LDA predicts that ZnCs2Cl3F2 (#38) (remark: doubtful: it relaxed to a cell whose proportions differ from the given one's by over 8%) has an atomic volume of 23.1 A^3/atom. r²SCAN+rVV10 gives the (11-20) surface of CoCuS2 (#166) (8.3 Å film) an ionisation energy of 5.54 eV. GGA-PBEsol predicts that Al6NbTi5 (#71) has a compression modulus of 126 GPa. GGA-PBEsol predicts that Ru2V3 (#123) has an atomic volume of 13.0 A^3/atom. optPBE-vdW gives the (010) surface of In5PAsSb3 (#44) (8.9 Å film) (remark: doubtful: it includes the strain energy of another functional's geometry) a γ_surf of 0.47 J/m^2. r²SCAN predicts that Re(V) in CV2 (#164) (1 in 18) has a density of states within about 0.4 eV of the Fermi energy of 0.512 states/eV per atom. HSE06 predicts that the (100) surface of Ti2Sr2As2OF2 (#139) (6.0 Å film) has a theoretical E_gap of 0.00 eV. TM gives SnRh2Y (#139) a theoretical E_gap of 0.00 eV.